First-principles data

Task: estimate the a mean-field microkinetic model on optB88-vdW//rev-vdW-DF2 (worse than guessing on published processes) result for thermal ALD of NiSi2 on Si-terminated NiSi2(111) from Ni(dmap)2, then Si2H6 (doses: 10 Pa for 2 s then 100 Pa for 10 s, with 5 s purges, dmap: 1-dimethylamino-2-propoxide) (remark: this model missed its lab check; growth from the precursor alone may be false; the model has no sink for the precursor's carbon, so any that stays limits growth; saturation is unsure, as dense layers rebuild the surface; no growth of NiSi2, with solid SiO2 favoured; that may be false, as this functional puts deposition too far uphill).
Answer: net Ni atom uptake per ALD cycle at 100 °C 0.00 atoms/nm², net Si atom uptake per ALD cycle at 100 °C 0.00 atoms/nm², net Ni atom uptake per ALD cycle at 200 °C 0.00 atoms/nm², net Si atom uptake per ALD cycle at 200 °C 0.00 atoms/nm², net Ni atom uptake per ALD cycle at 400 °C 0.00 atoms/nm² and net Si atom uptake per ALD cycle at 400 °C 0.0059 atoms/nm²

Task: estimate the a mean-field microkinetic model on rev-vdW-DF2 (worse than guessing on published processes) result for thermal ALD of Ni2Si on Ni-terminated δ-Ni2Si(100) (axes b < a < c) from NiCp(NO), then Si3H8 (doses: 10 Pa for 2 s then 100 Pa for 10 s, with 5 s purges) (remark: this model missed its lab check; the precursor already loosens a ligand as it lands; the model has no sink for the precursor's carbon, so any that stays limits growth; saturation is unsure, as dense layers rebuild the surface; no growth of Ni2Si, with solid C favoured; that may be false, as this functional puts deposition too far uphill; a gap in growth may be false, as a full layer can jam in the model).
Answer: net Ni atom uptake per ALD cycle at 400 °C 0.00 atoms/nm² and net Si atom uptake per ALD cycle at 400 °C 0.00 atoms/nm²

Q: What does a mean-field microkinetic model on rev-vdW-DF2 (worse than guessing on published processes) give for thermal ALD of NiSi on Ni/Si-terminated NiSi(111) from Ni(iPr-dad)2, then Si2Cl6, then H2 (doses: 10 Pa for 2 s then 100 Pa for 10 s then 100 Pa for 10 s, with 5 s purges, iPr-dad: 1,4-diisopropyl-1,4-diazabutadiene) (remark: this model missed its lab check; growth from the precursor alone may be false; the model has no sink for the precursor's carbon, so any that stays limits growth; no growth of NiSi, with solid Si3N4 favoured; that may be false, as this functional puts deposition too far uphill; not yet steady)?
A: The net Ni atom uptake per ALD cycle at 100 °C is 0.00 atoms/nm² and the net Si atom uptake per ALD cycle at 100 °C is 0.0085 atoms/nm².